SSeSn4Te2 (R-3m, rhombohedral), at 1.5 GPa by PBEsol (remark: without LO-TO splitting) => ω_max(Γ) 197 cm⁻¹
Hg3S5Se3Zn5 (P3m1, trigonal), -1.2% (0001) biaxial strain by PBEsol (remark: without LO-TO splitting) => ω_max(Γ) 327 cm⁻¹
Co2ZnZr (I4/mmm, tetragonal), keeping the VCo2Zn lattice by PET-OMat-S (machine-learned potential) (remark: without LO-TO splitting) => ω_max(Γ) 293 cm⁻¹
AsBi2Sb5Ti4 (Amm2, orthorhombic), +1.2% (010) biaxial strain by r2SCAN (remark: without LO-TO splitting) => ω_max(Γ) 261 cm⁻¹